HSEsol gives In3GaTeSe3 (P3m1) a calculated largest energy gap near the Fermi level of 0.559 eV and a calculated HOMO-LUMO energy gap ΔEHL of 0.559 eV.

RPBE gives Pd2Se3S (P21) a DOS near EF (about ±0.4 eV) of 0.227 states/eV per atom.

PET-MAD-S 1.6 (machine-learned potential) predicts that a Sb substitutional on Ge (Sb(Ge)) in GeSi5 (P-1) (on 1 of 4 sublattice sites) has a substitution energy of 0.74 eV.

DFT-LDA predicts that a two-dimensional (2D) nanosheet of SnPb3S2Se2 (remark: doubtful) has an alloy formation energy referenced to the corresponding Sn2SSe and Pb2SSe sheets of 6.126 meV/atom.

GGA-PBE predicts that a vanadium substitutional on Hf in Li6Hf2O7 (C2/c) (on 1 of 4 sublattice sites) has a cell parameter a of 10.33 Å, a cell length b of 5.905 Å, a c-axis lattice parameter of 10.02 Å, a ⟨dNN⟩ (dopant site, 6-fold coordination) of 1.992 Å and a ΔV_atom/V_atom of -3.686 %.

r²SCAN predicts that a neutral O vacancy in a sheet of IrO2 (36-atom cell) has a thickness between the outermost atoms of 1.906 Å, an avg. 1NN radial relaxation around the defect (+ outward, − inward) of -0.169 Å and a greatest distance moved by any host atom of 0.181 Å.

PET-OMAD-S (machine-learned potential) predicts that a CuPt-ordered Ga2PAs(11-20) slab (R3m) (film thickness 3.9 Å) has a surface energy of 0.63 J m⁻².

GGA-PBE gives the (010) surface of CoPdSi2 (P21/m) (6.6 Å film) a DOS near EF (about ±0.2 eV) of 0.586 states/eV per atom.